At the HSE06 on r²SCAN+rVV10 geometries level, layered hexagonal AlN alloyed with Mg and Zr (16.7% and 16.7% of the cation sublattice, respectively), flat layers imposed (in-plane cell vectors of the wurtzite phase's (0001) plane scaled by -1% biaxial strain, one special quasi-random Al₃₂Mg₈Zr₈N₄₈ cell) (remark: not checked against measurements) shows an energy relative to the wurtzite film of 314.8 meV per formula unit. At the r²SCAN ΔSCF on r²SCAN+rVV10 geometries level, a Cl atom (bonded to W, and to Al of the surface; one of 2 alike) of intact adsorbed WOCl4 on bare (0001) surface of α-Al₂O₃ (θ = 0.73 nm⁻²) (remark: its lab check passed, but had no case like this; partly dissociated, with a bond stretched by over 18%; at best metastable, as a reacted form is lower; a bond of the surface opens) shows a core-level Cl 2p3/2 binding energy (from the vacuum level of the adsorbate-free surface, calibrated to one measured line) of 204.70 eV. According to rev-vdW-DF2, Ir in place of one Si atom 3.1 Å below the Ni-terminated δ-Ni2Si(100) surface (axes b < a < c) (remark: this method missed its lab check on pure metals; a whole plane shifted sideways, so it may depend on the slab's size) has a segregation energy (from the like site 3.5 Å deep, negative if this site is favored) of -0.09 eV. At the HSE06 on r²SCAN geometries level, a Zn atom (bonded to 4 O; 3.25 Å from the defect) at an O vacancy with one H 3.3 Å away (charge -1; as H on metal; the missing O was bonded to 2 Ga and 1 Zn; the metals nearest to the vacant site are Ga at 1.6 Å, In at 2.0 Å, Ga at 2.2 Å, Zn at 3.3 Å and In at 3.7 Å) in a-InGaZnO (In:Ga:Zn = 10:1:1) (remark: such values missed their lab check; a learned potential made the glass; it may ionize in a larger cell; metals trap two of the electrons, and in HSE06 such forms are almost never as stable as charge +1; includes a lasting rearrangement of the glass) shows a quadrupole coupling C_Q of ⁶⁷Zn of -16.2 MHz.